With harmonic transition-state theory on optB88-vdW//rev-vdW-DF2, we obtain for the dissociation of adsorbed NH2NH into adsorbed NHNH and H on F-precovered Ru(0001) (9.8 F atoms per nm²) (lateral cell area: 1.02 nm²) (remark: the same calculation in rev-vdW-DF2 missed its lab check on clean surfaces' barriers) a 200 °C forward rate constant, log10(k/s⁻¹) of -5.9, a 300 °C forward rate constant, log10(k/s⁻¹) of -2.4, a 400 °C forward rate constant, log10(k/s⁻¹) of 0.1 and a common logarithm of the rate constant of the back reaction in s⁻¹ per site, at 300 °C and unit coverages of 4.8.
Calculations on the dissociation of adsorbed CCHO into adsorbed CCO and H on Ir(211) with harmonic transition-state theory on r2SCAN+rVV10//rev-vdW-DF2 (remark: the same calculation in rev-vdW-DF2 missed its lab check on barriers) yield a 200 °C forward rate constant, log10(k/s⁻¹) of 7.0, a 300 °C forward rate constant, log10(k/s⁻¹) of 8.2, a 400 °C forward rate constant, log10(k/s⁻¹) of 9.1 and a common logarithm of the rate constant of the back reaction in s⁻¹ per site, at 300 °C and unit coverages of 4.4.
With harmonic transition-state theory on r2SCAN+rVV10//rev-vdW-DF2, we obtain for the reaction CH3CCCCH2* + O* → CH3CCCCH* + OH* on Mo(110) (remark: the same calculation in rev-vdW-DF2 missed its lab check on barriers) a log10 of the site-normalized forward rate constant in s⁻¹ at unit coverages, 200 °C of 1.6, a log10 of the site-normalized forward rate constant in s⁻¹ at unit coverages, 300 °C of 3.6, a log10 of the site-normalized forward rate constant in s⁻¹ at unit coverages, 400 °C of 5.0 and a common logarithm of the rate constant of the back reaction in s⁻¹ per site, at 300 °C and unit coverages of 6.4.
With harmonic transition-state theory on r2SCAN+rVV10//rev-vdW-DF2, we obtain for AlH(N(CH3)3)* → AlH* + N(CH3)3* on the Rh(111) surface (remark: the same calculation in rev-vdW-DF2 missed its lab check on barriers; the slab's lower magnetic state isn't used) a 200 °C forward rate constant, log10(k/s⁻¹) of -0.9, a 300 °C forward rate constant, log10(k/s⁻¹) of 1.6, a 400 °C forward rate constant, log10(k/s⁻¹) of 3.4 and a common logarithm of the rate constant of the back reaction in s⁻¹ per site, at 300 °C and unit coverages of 5.4.
Calculations on the loss of SiH from cyclo[CH(SiH)CHCHCHCH](a) to give Cp(a) + SiH(a) on tetragonal-phase MoSi2 (Si-terminated (112) surface) with harmonic transition-state theory on rev-vdW-DF2 (remark: this method missed its lab check on barriers; the surface itself rearranges; the saddle has no imaginary mode on a rigid slab) yield a 200 °C forward rate constant, log10(k/s⁻¹) of 7.8, a 300 °C forward rate constant, log10(k/s⁻¹) of 9.2, a 400 °C forward rate constant, log10(k/s⁻¹) of 10.1 and a common logarithm of the rate constant of the back reaction in s⁻¹ per site, at 300 °C and unit coverages of 10.2.